Calculated properties

Q: What does r²SCAN give for Y-site Si next to an O vacancy in C-type yttrium oxide (charge +1, C1 symmetry, local vibrational mode: the 3rd highest of 3, mainly a stretch of O-Si) (remark: its lab check passed, but had no case like this; may lie within the host's longitudinal optical band)?
A: The ²⁸Si→³⁰Si isotope shift of the harmonic frequency for the defect's Si atom is -3.1 1/cm.

Q: What does r²SCAN give for Si on Zr's site next to Sr on Zr's site in monoclinic ZrO2 [P21/c] (charge -2, C1 symmetry, local vibrational mode: the highest of 3, mainly a stretch of O-Si) (remark: its lab check passed, but had no case like this; the structure may be metastable in r2SCAN)?
A: The ²⁸Si→³⁰Si isotope shift of the harmonic frequency for the defect's Si atom is -12.6 1/cm and the change in harmonic vibrational frequency on ¹⁸O labelling of one ¹⁶O lying 1.61 Å from the Si of the defect is -28.6 1/cm.

Task: estimate the r²SCAN result for B on Ga's site next to Ca on Ga's site in wurtzite GaN [P63mc] (charge 0, Cs symmetry, local vibrational mode: the 2nd highest of 9).
Answer: ¹¹B→¹⁰B isotope shift of the harmonic frequency for the defect's B atom 30.0 1/cm

Task: estimate the r²SCAN result for O-site N next to a La vacancy in A-type lanthanum oxide (charge +4, at a 4-fold site of O, C1 symmetry, local vibrational mode: the highest of 6) (remark: its lab check passed, but had no case like this).
Answer: isotopic shift in harmonic frequency on replacing the defect's ¹⁴N with ¹⁵N -34.4 1/cm

Q: What does r²SCAN give for O-site C next to Hf-site Sr in o-hafnium oxide [Pca21, #29] (charge -2, at a 4-fold site of O, C1 symmetry, local vibrational mode: the only one, an asymmetric Hf-C-Hf stretch) (remark: its lab check passed, but had no case like this)?
A: The ¹²C→¹³C isotope shift of the harmonic frequency for the defect's C atom is -30.7 1/cm.